{"compound": "ThCr2Si2-type Co₂BaAs₂", "method": "r²SCAN", "EFG V_zz (Ba) [×10²¹ V/m²]": -8.24, "EFG asymmetry parameter η at the Ba site": 0.18, "modulus of the barium nuclear quadrupole coupling e²Qq/h [MHz]": 47.0, "highest pure quadrupole resonance frequency of barium [MHz]": 23.6, "EFG V_zz (Co) [×10²¹ V/m²]": -1.74, "EFG asymmetry parameter η at the Co site": 0.87}
{"compound": "Co₂GdSi₂", "space_group": "I4/mmm, tetragonal", "system": "155Gd Mössbauer spectrum", "method": "r²SCAN", "Gd Mössbauer isomer shift with respect to a source in SmPd₃ [mm/s]": 0.47, "eQV_zz(Gd) [mm/s]": -2.11, "EFG V_zz (Gd) [×10²¹ V/m²]": -4.79, "EFG asymmetry parameter η at the Gd site": 0.00}
{"compound": "Ga₃Ru₂Ca₂", "space_group": "C2/m, monoclinic", "method": "r²SCAN", "mean Bader atomic volume of calcium [Å^3]": 14.5, "mean Bader atomic volume of ruthenium [Å^3]": 24.7, "mean Bader atomic volume of gallium [Å^3]": 19.8}
{"compound": "Pu₂CoCdO₈", "space_group": "Cmmm, orthorhombic", "method": "r2SCAN+U", "number of electrons in occupied 5f states per Pu atom": 4.7, "occupied Pu 5f band center relative to the valence band maximum [eV]": -2.04, "number of electrons in occupied 2p states per O atom": 4.6, "occupied O 2p band center relative to the valence band maximum [eV]": -2.85}